Calculated properties

| formula | system | theory | remark | result |
|---|---|---|---|---|
| an isolated pair of neutral Lu and Hg atoms | lowest electronic state found, spin-unrestricted | scalar-relativistic r2SCAN | - | net number of unpaired spins (1.6 Å apart) 3; net number of unpaired spins (2 Å apart) 1; net number of unpaired spins (2.2 Å apart) 1; net number of unpaired spins (2.4 Å apart) 1; net number of unpaired spins (2.6 Å apart) 1; net number of unpaired spins (2.8 Å apart) 1 |
| lutetium–rhenium neutral-atom pair in isolation | lowest-energy state found, separate α and β spatial orbitals | scalar-relativistic MP2 | less sure, as one determinant describes the pair poorly; unlike r2SCAN's | net number of unpaired spins (2 Å apart) 0.00; net number of unpaired spins (2.2 Å apart) 2 |
| an isolated pair of neutral Hf and Tl atoms | lowest electronic state found, spin-unrestricted | scalar-relativistic LDA | unlike r2SCAN's | net number of unpaired spins (1.6 Å apart) 1; net number of unpaired spins (2.4 Å apart) 1 |